G0W0 from r2SCAN (with r2SCAN's spin-orbit coupling added) gives GaNa5F8 (Cmmm, no. 65) a calculated least direct gap by G0W0 with spin-orbit coupling of 11.30 eV and a calculated excess of the least direct gap over the band gap by G0W0 with spin-orbit coupling of 0.03 eV.
r2SCAN+U+rVV10 gives MoCr3O6 (R3, no. 146) a calculated band gap of 2.34 eV.